Formula & Symmetry & Case & Theory & Remark & ⁷⁵As hyperfine principal component A1 (ordered by increasing magnitude) [MHz] & Intermediate-magnitude principal value of the ⁷⁵As hyperfine tensor [MHz] & Arsenic-75 hyperfine tensor eigenvalue with the largest absolute value [MHz] \\
\hline
zinc-blende GaAs & F-43m & Ga on As's site next to N on As's site, charge -1, spin 1/2, about C1 symmetry, nucleus: As with 4 Ga at 2.45 to 2.50 Å, 4.0 Å from the atom with the most spin & HSE06 & the isotropic part lacks core polarization; in a test radical the isotropic part was over 25% off the all-electron value & 39.4 & 41.1 & 95.7 \\